DFT results

- CGe$_3$Si$_2$Sn$_2$ (#8): PET-MAD-S 1.6 (machine-learned potential) (remark: doubtful: the cell and its end members may not have kept one structure) enthalpy of mixing ΔH$_{mix}$ from the Imm2 end members SnSiGe$_2$ and SnSiC$_2$ 162.7 meV atom⁻¹